| Crystal | Symmetry | experiment | Method | Remark | Result |
|---|---|---|---|---|---|
| Al2 Ho1 | P6/mmm | Al2 Ho1 (phase not stated): saturation moment per atom = 3.05 μB (4.2 K) | r2SCAN | 4f moments left out | net spin moment 0.00 μ_B/atom |
| NbAsS2 | R-3m | - | r2SCAN+rVV10 | - | volume per atom 20.3 Å³ per atom |